First-principles data

SG4 predicts that a (101) slab of Ca5Zn4Ga [P4/mmm] (slab thickness = 7.1 Å) (remark: doubtful: it includes the strain energy of another functional's geometry) has a surface energy of 0.96 J m-2.